DFT results

We ran r2SCAN meta-GGA on an O atom (bonded to 1 In and 3 Zn; 3.99 Å from the defect) at interstitial H (charge -1; as H on metal; nearest metals Zn at 1.6 Å, In at 1.9 Å, Zn at 2.1 Å, Zn at 2.6 Å and Zn at 3.2 Å) in a-InZnO (In:Zn = 1:2) (remark: not checked against measurements; a learned potential made the glass; usually not the lowest form at this charge; without the cell's charged background, about 0.2 eV higher per unit of positive charge; with the core hole its sign may differ) and found that its O 1s XPS binding energy shift (initial-state approximation) referenced to the mean of all O sites in the defect-free film is -0.16 eV and its O 1s binding energy shift in the initial-state approximation, relative to the same atom without the defect is -0.05 eV.
When the reaction Al(Me-amd)Cl* → Al(Me-amd)* + Cl* on Al-terminated NiAl(100) (Me-amd: N,N'-dimethylacetamidinate) is calculated with harmonic transition-state theory on rev-vdW-DF2 (remark: this method missed its lab check on barriers), the log10 of the rate constant of the forward reaction in s⁻¹ at 200 °C is 4.4, the log10 of the rate constant of the forward reaction in s⁻¹ at 300 °C is 5.8, the log10 of the rate constant of the forward reaction in s⁻¹ at 400 °C is 6.8 and the log10(k_rev/s⁻¹) at 300 °C, per site at unit coverages is 5.9.
We ran harmonic transition-state theory on optB88-vdW//rev-vdW-DF2 on the surface reaction Si₃H₈* → SiH₃SiH₂SiH₂* + H* on silicon-terminated tetragonal WSi₂(112) precovered with 9.6 CO/nm² (1.24 nm² of surface per periodic cell) (remark: the same calculation in rev-vdW-DF2 missed its lab check on clean surfaces' barriers; the surface itself rearranges; the layer rearranges into a lower form than its reference; the layer has a lower arrangement that the search missed; counts from the reactant's rearranged layer; the top may be too high, as its layer is in a higher form than the reactant's; the search may have missed a lower arrangement of the layer; may include a further rebuilding of the surface; the layer is metastable; only an estimate, as no saddle converged) and found that its log10 of the rate constant of the forward reaction in s⁻¹ at 200 °C is -2.9, its log10 of the rate constant of the forward reaction in s⁻¹ at 300 °C is -0.2 and its log10 of the rate constant of the forward reaction in s⁻¹ at 400 °C is 1.5.
We ran PBEsol on rescaled r2SCAN geometries on an excess sulfur atom in a-Ti₄₂Si₈N₅₀ (in one cell, at the highest saddle of the easiest endless path, with nearby atoms N 2.07, Si 2.14, Ti 2.29, Ti 2.55 Å away, without zero-point energy) (remark: not checked against measurements; a cell of the glass isn't fully settled; the settled glass's own saddles weren't calculated, which makes the barrier unsure; a most stable site has a host atom moved to another place, and a lower one may have been missed; for H in metallic glasses such barriers are mostly above the measured ones; a learned potential made the glass) and found that its Ea,diff is 2.96 eV.
When a surface Rh atom (bonded to H and 9 Rh, and to S of the adsorbate; 0.1 Å above the adsorbate-free surface's top heavy atom) beside reacted MeSH (split into CH3S (on Rh) and H (on Rh)) on adsorbate-free Rh(111) (areal coverage of 1.01 per square nanometer) is calculated with r2SCAN on r2SCAN+rVV10 geometries (remark: other products may be lower), the ground-state Bader charge of Rh is 0.06 e and the Bader charge of Rh with the core hole (hole charge included) is -0.06 e.
When CH₃N(CH)CH₃ on Al/Ru-terminated RuAl(110) is calculated with RPBE//rev-vdW-DF2 (remark: the same calculation in rev-vdW-DF2 missed its lab check), the formation energy taking CH₄(g), NH₃(g) and H₂(g) as reference states is 3.77 eV.
When P on Ge's site next to a vacancy of Ge in diamond-cubic Ge in Fd-3m (at the measured lattice, charge 0, spin 1/2, about Cs symmetry, nucleus: Ge with 4 Ge at 2.45 to 2.46 Å, 4.16 Å from the atom with the most spin) is calculated with r2SCAN on HSE06 geometries (remark: probably depends on the cell's size; sensitive to the k-mesh; rough, as it's sensitive to the k-mesh; the isotropic part lacks core polarization), the isotropic ⁷³Ge hyperfine constant is -7.15 MHz and the ⁷³Ge dipolar hyperfine constant T (A∥ = a_iso + 2T) is -2.16 MHz.
We ran rev-vdW-DF2//r2SCAN+rVV10 on the reaction OH* + H* → O* + H2(g) (elimination from an adsorbed fragment; the group's H leaves with the other site's H) at two neighbouring top atoms (In-OH and In-H) on H-passivated InN(0001), except at the reaction site (H coverage of 3/4 monolayer, surface supercell of 1.30 nm²) (remark: not checked against measurements; the surface rearranged as it relaxed) and found that its reaction energy to the separated products is 0.90 eV, its reaction energy to the adsorbed products, before desorption is 0.81 eV and its E_des (product) is 0.09 eV.
When a 4-atom Mn cluster on bare TiC(100) (lowest form found, unreacted with the surface) is calculated with RPBE (remark: the same calculation in r2SCAN+rVV10 missed its lab check), the energy gain per atom on clustering of isolated adatoms (positive if clustering is favorable) is 0.87 eV, the single-atom removal energy, referenced to an isolated adatom on the surface is 1.48 eV, the mean adsorption energy per atom relative to free atoms (positive = exothermic) is 2.40 eV and the binding energy relative to separate adsorbed clusters of 2 and 2 atoms (positive if bound) is 1.59 eV.
When an O atom (bonded to 2 Ga; to 2 Ga and 1 Zn without the defect; 1.60 Å from the defect) at interstitial H (charge +1; as a hydroxyl; nearest metals Ga at 2.3 Å, Ga at 2.5 Å, Ga at 2.5 Å, Ga at 2.7 Å and Zn at 2.8 Å) in a-GaZnO (Ga:Zn = 2:1) is calculated with r2SCAN meta-GGA (remark: not checked against measurements; a learned potential made the glass; includes a lasting rearrangement of the glass; without the cell's charged background, about 0.2 eV higher per unit of positive charge; with the core hole its sign may differ), the O 1s XPS binding energy shift (initial-state approximation) referenced to the mean of all O sites in the defect-free film is 0.00 eV and the O 1s binding energy shift in the initial-state approximation, relative to the same atom without the defect is -0.12 eV.
When the etch step (*N)SiF3 + HF(g) → *NH + SiF4(g) (HF breaking the last Si-N back bond; once the site has reacted with 2 HF; the site also has a dative bond to *NH2) on β-Si₃N₄(10-10) surface with 4.5 NH₂ groups and 4.5 NH groups per nm² (computational cell spanning 1.32 nm² in the surface plane) is calculated with HSE06-D3(BJ)//r2SCAN+rVV10 with a ωB97M-V cluster correction (remark: r2SCAN+rVV10 missed its lab check on barriers), the intrinsic activation barrier (referenced to the adsorbed reactants) is 1.19 eV, the TS energy relative to isolated reactants is 0.42 eV and the backward barrier from the surface-bound products is 1.80 eV.
When AlN (space group P6_3mc) doped with 6.7×10²⁰ cm⁻³ of Si replacing 1.39% of the Al atoms (neutral dopant array, unrelaxed cell (undoped r2SCAN lattice), site symmetry m, SOC off) is calculated with r2SCAN meta-GGA (remark: not checked against measurements; another form is close in energy, and other methods may prefer it; one dopant per cell can't show mixed charge states), the free-carrier-to-dopant ratio n_free/N_dop (carriers in host bands) is 0.00.